Computed values

[r²SCAN ΔSCF on r²SCAN+rVV10 geometries] amorphous Si3N4 slab with 4.3 F/nm² and 4.3 NH/nm² on its surface, surface N atom (bonded to H and Si, and to O of the adsorbate; 0.1 Å below the adsorbate-free surface's top heavy atom) beside reacted O2 (split into O (on N) and O (on Si)), coverage 0.86 per nm² (remark: its lab check passed, but had no case like this; one small patch, and a learned potential made the glass; the surface is metastable, as it has a lower form; other products may be lower): EB(N 1s) (adsorbate-free surface E_vac = 0, calibrated to one experimental line) = 405.09 eV, N 1s chemical shift referenced to the substrate's own N 1s line = 2.27 eV, initial-state contribution to the N 1s core-level shift relative to the substrate peak = 1.75 eV, relaxation contribution to the N 1s chemical shift with respect to the substrate peak = 0.52 eV